First-principles data

transition-state theory on r²SCAN+rVV10 (no better than guessing on published processes) gives the initial uptake of dicarbonyl(methylcyclopentadienyl)(nitrosyl)molybdenum after the inhibitor bis(dimethylamino)dimethylsilane (100 Pa; a full layer wherever it stays) on bare Mo(110) versus amorphous Si3N4 with 4.3 NH2 and 4.3 NH per nm² (precursor at 10 Pa) (remark: this method missed its lab check on sticking probabilities; first steps on ideal surfaces, not a film's selectivity; one patch of a glass that a learned potential made; the slab has a lower form; this approach missed its lab check on selectivity; uptake on Mo(110) is rough) a log10 of the Mo(110)/Si3N4 uptake rate ratio at 150 °C of 7.0, a log10 of the Mo(110)/Si3N4 uptake rate ratio at 250 °C of 5.6 and a log10 of the Mo(110)/Si3N4 uptake rate ratio at 350 °C of 4.7.